Crystal  Space group  Functional  Result
LiAcMgSe₃  P2₁/m, no. 11  r2SCAN+SOC  SOC-induced valence-band spin splitting 0.00 meV; spin-splitting coefficient αVB 0.00 eV Å; conduction-band spin splitting 0.00 meV; spin-splitting parameter α of the conduction band 0.00 eV Å
Rb2NaAl2(PO4)3  P21/c  r2SCAN meta-GGA  electron band mass 0.51 m_e
Er₂SiO₄Se  Pbcm, no. 57  r2SCAN meta-GGA  elastic stiffness constant C11 218 GPa; elastic stiffness constant C12 83.6 GPa; elastic stiffness constant C13 60.4 GPa; elastic stiffness constant C22 249 GPa; elastic stiffness constant C23 70.0 GPa; elastic stiffness constant C33 230 GPa
SrCaCu₂Si₂  P3̄m1, no. 164  r2SCAN meta-GGA  density of states at the Fermi energy 0.70 per eV per atom